Simulation summary

W substituting for Ga near the a-Al2O3/a-InGa3Zn2O8 interface, 0.6 Å into the amorphous InGa3Zn2O8 from interface 1, at a site bonded to 4 O / DFT-HSE06 (remark: one site in one model; one charge is only metastable; the glass itself may hold the carrier; includes a wider rearrangement of the stack; not converged with the cell's size; includes rebonding) / vertical CTL (+1 → +2) referenced to the VBM of a-InGa3Zn2O8: 0.60 eV / relaxation energy after the vertical transition from charge +1 to +2: 2.59 eV / configuration-coordinate difference ΔQ between the +2 and +1 charge states: 19.9 amu^½ Å